Computed values

DFT-HSE06 predicts that Mn2NiPt9 (space group P-3m1) (remark: doubtful) has a ΔH_mix relative to MnPt3 (Pm-3m) and NiPt3 (Pm-3m) of 26.45 meV atom⁻¹.